Simulation summary

| crystal | space group | case | method | E_strain [meV atom⁻¹] | mean biaxial stress (tension positive) [GPa] |
|---|---|---|---|---|---|
| Cu3Ni3In2Sb2 | Pmm2, #25 | -3.6% biaxial strain in the (001) plane | PET-MAD-S 1.6 (machine-learned potential) | 23.23 | -6.409 |
| antiperovskite Li3OCl | - | +2.25% biaxial strain in the (111) plane | r2SCAN | 4.582 | 2.817 |